DFT results

r2SCAN+rVV10 gives Tl2UTe3 (C2/m) a mean Bader charge (Tl) of 0.46 e, a mean Bader charge (U) of 1.73 e and a mean Bader charge (Te) of -0.88 e.